Calculated properties

Formula; Space group; System; Theory; Mean density of states in a window of roughly ±0.2 eV centred on EF [states/eV per atom]; Average Fermi velocity [10⁵ m/s]
trigonal BiCuS2; P3m1; at p = 6 GPa; PBE; 0.574; 4.265